DFT results

When nickel at the coincidence-lattice interface of copper (111) with the (0001) face of β-phase Si₃N₄ (one solute atom per 0.50 nm², matched at 9:1 surface cells, rotated by 0°, Si3N4 strained by -0.3% and -0.3%) is calculated with RPBE (remark: the same calculation in r2SCAN missed its lab check; an idealized interface, with no sites tried inside the Si3N4; the conductor would break within itself first; the fracture surfaces are metastable; includes a transfer of charge that parted faces wouldn't have), the Rice-Wang ΔW_sep per solute, solute retained on the cleaved Si₃N₄ surface (< 0 embrittling) is 0.87 eV.

We ran DFT-PBEsol on hydrogen at the coincidence-lattice interface of rhodium (111) with the nitrogen-terminated (111) face of TiN (one solute atom per 1.00 nm², matched at 16:13 surface cells, rotated by 13.9°, TiN strained by -0.4% and -0.4%) (remark: the same calculation in r2SCAN missed its lab check; an idealized interface, with no sites tried inside the TiN) and found that its Rice-Wang ΔW_sep per solute, solute retained on the cleaved TiN surface (< 0 embrittling) is -1.57 eV.

When B on the Si site at the (113) twin boundary in C54 TiSi₂ (one solute atom per 0.72 nm², with a the shortest axis and c the longest) is calculated with DFT-PBEsol (remark: not checked against measurements; the fracture surfaces are metastable), the effect of solute on work of separation, per solute atom, Rice-Wang (positive = cohesion-enhancing, negative = embrittling), ground-state solute site on either fracture surface is -0.17 eV.

We ran RPBE on W Σ7 (321)[-111] symmetric tilt GB (bcc) containing O (one solute atom per 0.94 nm²) (remark: only its sign in r2SCAN was checked against measurements) and found that its solute-induced change in the work of separation per solute atom in the Rice-Wang model, solute staying where cleavage leaves it (negative = embrittling) is -2.60 eV.

We ran DFT-r2SCAN on interstitial N at the metastable form of the coincidence interface of Al-terminated θ-CuAl2(001) with N-terminated WC-type TaN(0001) (one solute atom per 1.08 nm², matched at 3:15 surface cells, rotated by 15°, TaN strained by 0.1% and -3.7%) (remark: this method missed its lab check; an idealized interface, with no sites tried inside the TaN; the clean interface may be only metastable; a lower structure may exist; the fracture surfaces are metastable; the conductor would break within itself first) and found that its Rice-Wang ΔW_sep per solute, solute retained on the cleaved CuAl₂ surface (< 0 embrittling) is -0.02 eV and its ΔW_sep (solute on the CuAl₂ fracture surface) is 0.00 J/m2.

We ran RPBE on Mn at the Σ9 symmetric tilt grain boundary with [1-10] tilt axis and (221) habit plane in fcc Ir (one solute atom per 0.89 nm²) (remark: only its sign in r2SCAN was checked against measurements) and found that its effect of solute on work of separation, per solute atom, Rice-Wang (positive = cohesion-enhancing, negative = embrittling), ground-state solute site on either fracture surface is -0.18 eV.

We ran DFT-r2SCAN on Co at the (21-31) twin interface of hcp Ru (one solute atom per 0.93 nm²) (remark: only its sign was checked against measurements; the host has moments that may be an artifact) and found that its effect of solute on work of separation, per solute atom, Rice-Wang (positive = cohesion-enhancing, negative = embrittling), ground-state solute site on either fracture surface is -0.46 eV and its change in work of separation per unit area (solute at its most stable site on either fracture surface) is -0.08 J/m2.

When Re at the Σ19 symmetric tilt grain boundary of bcc Mo with boundary plane (116) and tilt axis [1-10] (one solute atom per 0.61 nm²) is calculated with DFT-r2SCAN (remark: only its sign was checked against measurements), the effect of solute on work of separation, per solute atom, Rice-Wang (positive = cohesion-enhancing, negative = embrittling), ground-state solute site on either fracture surface is 0.35 eV and the change in work of separation per unit area (solute at its most stable site on either fracture surface) is 0.09 J/m2.

We ran DFT-r2SCAN on Cu at the Sc site in the (111)-oriented Al₃Sc/TiN coincidence-lattice interface with Ti-terminated TiN (one solute atom per 0.87 nm², matched at 1:4 surface cells, rotated by 0°, TiN strained by -3.4% and -3.4%) (remark: this method missed its lab check; an idealized interface, with no sites tried inside the TiN; the conductor would break within itself first) and found that its Rice-Wang ΔW_sep per solute, solute retained on the cleaved TiN surface (< 0 embrittling) is 1.47 eV and its ΔW_sep (solute on the TiN fracture surface) is 0.27 J/m2.

When O segregant at the Al-terminated Mo(110)/α-Al₂O₃(0001) coincidence interface (one solute atom per 0.77 nm², matched at 11:4 surface cells, rotated by 7.1°, Al2O3 strained by 2.4% and -3.9%) is calculated with DFT-r2SCAN (remark: this method missed its lab check; an idealized interface, with no sites tried inside the Al2O3; the cell's two interfaces act on each other across the thin layer), the Rice-Wang ΔW_sep per solute, solute retained on the cleaved Al₂O₃ surface (< 0 embrittling) is 5.06 eV and the ΔW_sep (solute on the Al₂O₃ fracture surface) is 1.05 J/m2.

We ran RPBE on silicon at the Σ3 (112)[1-10] symmetric tilt grain boundary in fcc aluminum (one solute atom per 0.78 nm²) (remark: only its sign in r2SCAN was checked against measurements) and found that its effect of solute on work of separation, per solute atom, Rice-Wang (positive = cohesion-enhancing, negative = embrittling), ground-state solute site on either fracture surface is -0.18 eV.

When the O impurity at a coherent Ir(111)–Ru(0001) interface (one solute atom per 0.77 nm², matched at 1:1 surface cells, rotated by 0°, Ru strained by 0.5% and 0.5%) is calculated with RPBE (remark: the same calculation in r2SCAN missed its lab check; an idealized interface, with no sites tried inside the Ru; the conductor would break within itself first), the ΔW_sep per solute atom (Rice-Wang), solute on the Ru fracture surface, negative for embrittlement is -4.09 eV.